Within RPA@r²SCAN, Co2SiGe2 (P-3m1, No. 164) is found to have a formation energy from the elements of -0.08 eV per atom.
Within r²SCAN, MgZr2C (R-3m) (on the lattice of MgTi2C) is found to have a DOS within ~0.2 eV of EF of 0.310 states/eV per atom, a ⟨vF⟩ of 4.061 10⁵ m/s, a Drude ħω_p (rms average over x, y and z) of 3.324 eV, an intraband plasma frequency ωp (E ∥ c) of 2.552 eV, a direction-averaged ρλ of 22.05 10⁻¹⁶ Ω m² and a (ρλ)_ab of 18.93 10⁻¹⁶ Ω m².
ZnMoTi2 (Fm-3m, No. 225) was studied in vdW-DF2, where its lowest optical phonon frequency at Γ (imaginary shown as negative) equals 159.4 cm-1.
Within HSE, GeSiC (P3m1, No. 156) (at 6 GPa) is found to have a calculated band-gap energy of 0.00 eV.
Within r²SCAN, IrLaGe3 (I4mm, No. 107) is found to have a V/N of 20.0 Å³/atom.
AuSr2O2Br (R-3m, No. 166) was studied in r²SCAN, where its calculated density equals 5.778 g cm⁻³, its mean nearest-neighbour distance equals 2.355 Å, its a-axis length equals 4.072 Å, its c lattice constant equals 29.07 Å and its average Au-site bond length (2 nearest neighbors) equals 2.007 Å.
Within PET-OMat-S (machine-learned potential), Ga4PAs2Sb (I-42m, No. 121) is found to have a lowest optical phonon frequency at Γ (imaginary shown as negative) of 73.30 cm-1, a direction-averaged lattice contribution to the thermal conductivity at 300 K of 19.61 W m-1 K-1, a phonon thermal conductivity perpendicular to the c-axis at 300 K of 20.24 W m-1 K-1, a c-axis lattice thermal conductivity at 300 K of 18.35 W m-1 K-1 and a directionally averaged lattice thermal conductivity at 300 K without isotope scattering of 20.00 W m-1 K-1.
Fe7Mn2 (P-31m, No. 162) was studied in TM (remark: not the ground state; doubtful), where its DOS within ~0.2 eV of EF equals 1.650 states/eV per atom.
Within r²SCAN+SOC, PdLa2Si (Amm2, No. 38) is found to have a V/N of 26.3 Å³/atom.
Zr6CN5 (P4/mmm) was studied in r²SCAN+rVV10, where its formation energy from the elements equals -1.93 eV per atom.
AlCu2La (R-3m, No. 166) was studied in vdW-DF2, where its V/N equals 21.4 Å³/atom.
Within HSE, Ag7Ni (Fm-3m, No. 225) is found to have a V/N of 16.8 Å³/atom.